RPBE run on substitutional Cu on Al sites at the RuAl(110)/TiN(111) interface (N-terminated TiN), areal solute density 1/1.64 nm⁻², commensurate 13:21 surface cells, θ = 11.3°, ε(TiN) = 1.7%, -1.2% (remark: not checked against measurements; an idealized interface, with no sites tried inside the TiN) finished: minimum segregation energy over all sites, relative to a substitutional site in bulk RuAl (negative if bound) = -0.20 eV